Simulation summary

## LiNbO3-type ZnSnO3 (R3c)
r2SCANh results
magnetization M: 0.0 μB per atom

## LiTh$_{2}$S$_{3}$ (lithium thorium sulfide) (P$\bar{3}$m1)
r²SCAN results
magnetization M: 0.0 μB per atom

## AlSiSe$_{3}$ (P$\bar{3}$1m)
r2SCAN+D4 results
magnetization M: 0.0 μB per atom

## CdAs$_{2}$ (cadmium arsenide) (P6$_{3}$/mmc)
optB86b-vdW results
magnetization M: 0.0 μB per atom

## CaPd$_{2}$As (calcium palladium arsenide) (Pnma)
r²SCAN results
magnetization M: 0.0 μB per atom

## SrAgBi intermetallic (P6$_{3}$/mmc)
r²SCAN results
magnetization M: 0.0 μB per atom

## NH$_{4}$Cu$_{4}$(PO$_{3}$F)$_{4}$Cl (P4/nmm)
r2SCAN+U+rVV10 results
magnetization M: 0.0 μB per atom

## Sr$_{5}$CrN$_{5}$ (strontium chromium nitride) (C2/m)
r2SCAN+rVV10 results
magnetization M: 0.0 μB per atom